Q: What does PW91 give for 2H-SiC [P6₃mc, #186] (remark: doubtful: it includes the strain energy of another functional's geometry)?
A: The energy relative to the R3m structure is 3.60 meV/atom.